Calculated properties

P at the Σ5 (210)[001] symmetric tilt grain boundary in fcc Ir, substituting for Ir, 1.21 solute atoms per nm² by DFT-r2SCAN -> smallest distance between an phosphorus atom and any iridium atom 2.30 Å, P solute Bader net charge 0.21 e, additional expansion perpendicular to the boundary plane vs. the clean boundary -0.06 Å